formula & case & theory & remark & q for E_VBM ≤ EF ≤ E_CBM in a-In₂O₃ [e] \\
\hline
interstitial H near the interface of amorphous HfO2 on amorphous In2O3 & 1.7 Å into the amorphous In2O3 from interface 2, bonded to 1 O at charge +1, bonded to 2 In at charge -1 & r2SCAN & one site in one model; shallow levels aren't counted & 1 \\